Calculated properties

crystal, space group, case, method, result
monoclinic Ca2Al3Se6, C2/m, -, HSE06, electronic density of states near the Fermi level (within about 0.4 eV) 0.292 states/eV per atom; highest Gamma-point phonon wavenumber of the calculated cell 350.9 cm-1
cubic RuPdGa2, Fm-3m, "cobalt at the ruthenium position, site fraction 1/8", r2SCAN+rVV10, electronic density of states near the Fermi level (within about 0.4 eV) 0.405 states/eV per atom; spin polarization near EF 1.21 %; largest local magnetic moment (spin contribution) 1.508 Bohr magnetons
orthorhombic ZrPd2Si2, Cmc2_1, "(010) facet, 16.8 Å slab", HSE06, work function 4.27 eV
orthorhombic YSc2In3N6, Pmm2, "neutral scandium-on-indium antisite (site 3 of 3), 24-atom host supercell, chemical potentials taken from the elemental phases", N12, energy of formation -3.98 eV